{"compound": "orthorhombic cerium iodosulfide (CeSI)", "space_group": "Pbca, No. 61", "method": "r²SCAN+rVV10", "magnitude of the Ce spin magnetic moment with spin-orbit coupling [Bohr magnetons]": 0.98, "total spin mag. moment incl. SO coupling [μB per formula unit]": 0.99}